Calculated properties

Crystal & Symmetry & System & Method & Remark & Result & measured \\
\hline
Na2Pt & P63/mmc & - & GGA-PBEsol & - & polycrystalline shear modulus in the Voigt-Reuss-Hill approximation 10.57 GPa; VRH Young's modulus 28.71 GPa; elastic stiffness constant C$_{11}$ 60.47 GPa; elastic stiffness constant C$_{12}$ 38.99 GPa; elastic stiffness constant C$_{13}$ 12.65 GPa; elastic stiffness constant C$_{33}$ 57.78 GPa & - \\
SnSi4C5 & P3m1 & +0.5% biaxial strain in the (11-20) plane & GFN1-xTB (tight binding) & - & strain energy per atom 0.792 meV per atom; direction-averaged in-plane stress σ$_{ip}$ (positive for tension) 2.166 GPa & - \\
TiMoSTe$_{3}$ & P3m1 & - & LDA & - & heat of formation -0.6 eV per atom & - \\
ordered ZnGa$_{1.5}$Al$_{0.5}$O$_{4}$ & R$\bar{3}$m & +1.5% biaxial strain parallel to (0001) & GGA-PBEsol & - & unit cell dimension a 5.966 Å; lattice constant c 14.14 Å; mass per unit volume 5.656 g/cm3; nearest-neighbor distance averaged over all atoms 1.961 Å; minimum first-shell coordination distance d$_{min}$ of Zn 1.964 Å; longest Zn bond length in the first coordination shell 1.995 Å & - \\
cadmium vanadium oxide (CdV$_{2}$O$_{6}$) & Fm$\bar{3}$m & - & GGA-PBEsol & doubtful: it includes the strain energy of another functional's geometry & heat of formation -1.9 eV per atom & - \\
CdHg3Te4 & P-43m & - & Stillinger-Weber (force field) & - & bulk elastic modulus 42 GPa & - \\
MgSb2O6 & P42/mnm & +1.5% biaxial strain in the (001) plane & GGA-PBE & doubtful & ε$_{s}$ 11 & - \\
Sn & Fm$\bar{3}$m & - & GGA-PBE & - & bulk elastic modulus 46 GPa & Sn (I41/amd): bulk modulus = 53 GPa \\
L12 Fe$_{3}$Ge & - & - & GGA-PBE & - & net magnetic moment μ 1.6 μB per atom & saturation moment per atom = 1.65 μB (cubic) \\
h-WO$_{3}$ & P6/mmm & - & r²SCAN & doubtful: it includes the strain energy of another functional's geometry & energy relative to the P4/nmm phase 36.09 meV per atom & - \\
ordered InP$_{0.6}$As$_{0.4}$ & Imm2 & - & GFN1-xTB (tight binding) & - & frequency of the lowest Γ-point optical mode (negative values denote imaginary frequencies) 22.37 cm⁻¹ & - \\
platinum nickel silicide (PtNiSi$_{2}$) & Pmn2$_{1}$ & [100] axis strained uniaxially by +2% & LAK & - & density of states N(E) averaged over approximately E$_{F}$ ± 0.2 eV 0.249 states/eV per atom & - \\
intermetallic Eu$_{2}$Co$_{12}$Ni$_{5}$ & R$\bar{3}$m & - & PBE+U & - & largest atomic spin magnetic moment 6.710 μ_B & - \\
Ag3Cd & Pnnm & -1% biaxial strain in the (100) plane & GGA-PBEsol & - & longest Ag bond length in the first coordination shell 2.913 Å; strain perpendicular to the (100) plane 1.073 % & - \\
rock-salt TiN & - & +1.5% biaxial strain parallel to (001) & GFN1-xTB (tight binding) & without LO-TO splitting & maximum zone-center phonon frequency (no LO-TO splitting) 317 cm⁻¹ & - \\
InAlAsBi & R3m & - & LDA & - & bulk elastic modulus 52 GPa & - \\